Computed values

Within r2SCAN+rVV10, the reaction HfCp(NMe2)3 → C11H22HfN3* + H* (by C-H scission; HfCp(NMe2)3 = (cyclopentadienyl)tris(dimethylamido)hafnium) at a full inhibitor layer of aniline (bound by aniline → C6H6N* + ½ H2; 1.9 per nm²) on clean (0001) surface of ruthenium (supercell area of 1.57 nm²) (remark: not checked against measurements) is found to have a transition-state energy relative to the separated reactants of -0.60 eV, a barrier height measured from the adsorbed state of 0.56 eV, a ΔE_TS, inhibited minus uninhibited surface, each at its best site of 2.46 eV and a reaction energy to the adsorbed products, relative to the separated reactants of -1.47 eV. Within harmonic transition-state theory on r2SCAN+rVV10//rev-vdW-DF2, surface decomposition of SiCl3F* to SiCl2F* + Cl* on the Si termination of Mo5Si3(110) (remark: the same calculation in rev-vdW-DF2 missed its lab check on barriers) is found to have a 200 °C forward rate constant, log10(k/s⁻¹) of 5.0, a 300 °C forward rate constant, log10(k/s⁻¹) of 6.3, a 400 °C forward rate constant, log10(k/s⁻¹) of 7.1, a log₁₀(k_−1/s⁻¹), reverse step, per site with θ = 1 for each reacting adsorbate, T = 300 °C of -5.8 and a log10 of the reactive sticking coefficient at 300 °C of -6.6.